DFT results

regular network Hf-O bond near the interface of a-In$_{3}$GaZn$_{2}$O$_{8}$ with an a-HfO$_{2}$ overlayer, 0.8 Å into the amorphous HfO2 from interface 1, total charge 0, reaction: Hf-O + H2 → Hf-H + H-O by DFT-HSE06 (remark: one path at one site in one model; not checked against measurements) → energy barrier from the initial state to the transition state 0.52 eV, reverse barrier 0.48 eV, reaction energy ΔE$_{r}$ (E$_{FS}$ − E$_{IS}$) 0.04 eV
gaseous MoCp2(OH)2⁻, quartet, rearranged, anion of: bis(cyclopentadienyl)dihydroxomolybdenum by r2SCAN-D4//ωB97X-D3(BJ) (remark: a ground state's spin is unsure) → electronic energy of the doublet relative to the quartet 0.02 eV
F/NiAl(110) with 13.0 F atoms nm⁻² adsorbed on the originally clean surface, simulation cell with a 0.92 nm² cross-section parallel to the surface by r2SCAN+rVV10 (remark: a rebuilt layer, which a real surface needn't reach; from a provisional projection) → average Al-Ni back-bond ICOHP before surface modification (bonds that stay intact, surface Al that receives 1 added F) -1.30 eV, back-bond strength as mean ICOHP after modification, intact Al–Ni bonds of surface Al bonded to 1 added F -1.39 eV
InGaZnO$_{4}$ in the amorphous phase, O atom (of a hydroxyl; neighbours In at 2.12 Å (which has 6 O), In at 2.13 Å (6 O); H at 0.963 Å; 0.96 Å from the defect) at interstitial H (charge +1; as a hydroxyl; nearest metals In at 2.6 Å, In at 2.7 Å, Ga at 3.0 Å, Ga at 3.0 Å and Zn at 3.4 Å) by LAK ΔSCF on r2SCAN geometries (remark: a learned potential made the glass; without the cell's charged background, about 0.2 eV higher per unit of positive charge) → O 1s core-level binding energy shift relative to the O average in the defect-free film 0.87 eV
titanium at the coincidence-lattice interface between Cu(111) and the N-terminated (000$\bar{1}$) face of wurtzite-structure AlN, substituting for Cu 0.5 Å from the interface plane, one solute atom per 0.72 nm², matched at 13:9 surface cells, rotated by 13.9°, AlN strained by -2.2% and -2.2% by DFT-r2SCAN (remark: not checked against measurements; an idealized interface, with no sites tried inside the AlN) → solute segregation energy, referenced to a substitutional site in bulk Cu (negative values favour segregation) -1.75 eV
regular Si-O bond near the interface of SiO2 on the polar faces of 4H-SiC, 0.1 Å into the amorphous SiO2 from interface 1, the Si face, (0001), of 4H-SiC against SiO2, total charge 0, reaction: Si-O + H2 → Si-H + H-O by RPBE (remark: one path at one site in one model; the reactants have a lower arrangement; not checked against measurements) → energy of the reaction-path starting point relative to the neutral site and H$_{2}$ at infinite separation 1.66 eV
cubic zinc selenide (No. 216), ISF lying in the (111) plane, at an electron carrier density n$_{e}$ of 10×10^20 cm^-3 by DFT-r2SCAN → dilatation normal to the fault plane 0.016 Å
aluminum arsenide, Be dopant on an Al site, q = -1, defect density 1×10²⁰ cm⁻³, RTA at 300 K, without phonon-carrier scattering by HSE06 (partly with r2SCAN force constants) + T-matrix and Boltzmann transport (remark: the same calculation in r2SCAN missed its lab check on dopants that give free carriers; the defect's scattering is probably a little low) → frequency at which the cumulative κ$_{L}$ reaches 50% of its total 2.2 THz, Λ$_{ph}$ at 50% cumulative κ$_{ph}$ 350 nm
atomic F adsorbed on Ni-terminated δ-Ni2Si(100) (axes b < a < c) by r2SCAN+rVV10//rev-vdW-DF2 (remark: the same calculation in rev-vdW-DF2 missed its lab check on binding energies) → harmonic Gibbs free energy of adsorption at 10 Pa and 200 °C -3.58 eV, harmonic Gibbs free energy of adsorption at 10 Pa and 300 °C -3.38 eV, harmonic Gibbs free energy of adsorption at 10 Pa and 400 °C -3.17 eV
isolated Br⁰–Tc⁰ atom pair, in the lowest electronic state located by scalar-relativistic r2SCAN → E$_{HOMO}$ at R = 0.7 Å -4.72 eV, E$_{HOMO}$ at R = 0.8 Å -4.59 eV, E$_{HOMO}$ at R = 0.9 Å -4.54 eV, E$_{HOMO}$ at R = 1 Å -4.60 eV, E$_{HOMO}$ at R = 1.1 Å -4.14 eV, E$_{HOMO}$ at R = 1.2 Å -4.26 eV
bare Ru(0001) vs. methylated a-SiO$_{2}$ as a SiOCH model (2.8 nm⁻² Si-CH$_{3}$, 1.4 nm⁻² OH), initial uptake of tricarbonyl(trimethylenemethane)ruthenium after the inhibitor 1,3-dimethylimidazol-2-ylidene (100 Pa; a layer with a one-molecule gap in each cell wherever it stays), at 10 Pa precursor by transition-state theory on rev-vdW-DF2//r2SCAN+rVV10 (no better than guessing on published processes) (remark: this method missed its lab check on sticking probabilities; first steps on ideal surfaces, not a film's selectivity; one patch of a glass that a learned potential made; the slab may have a lower form; this approach missed its lab check on selectivity; uptake on Ru(0001) is rough; uptake on SiOCH may be too low) → log10 uptake rate on Ru(0001) minus log10 uptake rate on SiOCH at 150 °C 2.2
Σ33 (225)[1-10] symmetric tilt grain boundary in diamond-cubic Si by DFT-HSE06 (remark: not checked against measurements) → σ$_{GB}$ (grain boundary energy) 0.764 J/m2
isolated Zn⁰–Sb⁰ atom pair, lowest electronic state found, unrestricted calculation by scalar-relativistic r2SCAN → net number of unpaired electrons at 2.4 Å 3, net number of unpaired electrons at 2.6 Å 3
A-lanthanum oxide, vacancy on the La sublattice, total magnetic moment 0 μB for q = -1 and 1 μB for q = -2, metastable configuration at q = -2 by DFT-r2SCAN (remark: one charge is never the lowest (negative U); the carrier changes its orbital on the way; one vibration describes it poorly; from an extrapolated curve; such barriers missed their lab check, and real ones can be far lower) → electron capture barrier E$_{b}$ (classical, CCD, initial charge state q = -1) 0.02 eV, electron capture barrier from Marcus theory (initial charge state -1) 0.02 eV
H-adsorbed wurtzite ZnO(10$\bar{1}$0) (4.5 atoms/nm², initially bare), simulation cell with a 1.34 nm² cross-section parallel to the surface by r2SCAN+rVV10 (remark: from a provisional projection) → average Zn-O back-bond ICOHP before surface modification (bonds that stay intact, surface Zn that receives 1 added H) -2.41 eV, back-bond strength as mean ICOHP after modification, intact Zn–O bonds of surface Zn bonded to 1 added H -1.51 eV
breakdown of TiH(NH)F already adsorbed on N/Ti-terminated TiN(100) into TiHF* and NH* by rev-vdW-DF2 (remark: this method missed its lab check; the saddle has no imaginary mode on a rigid slab) → activation barrier relative to the adsorbed reactant 2.63 eV